Within DFT-PBE, NbO8TiW2 [P2/m, No. 10] is found to have a DOS near EF (about ±0.4 eV) of 0.486 states/eV per atom. O3SrTi [P4mm, No. 99] (pressure: 20 GPa) was studied in r²SCANh, where its computed band gap equals 3.28 eV. In experiments on O3SrTi (perovskite, Pm-3m) at ambient pressure, the band gap is 3.3 eV.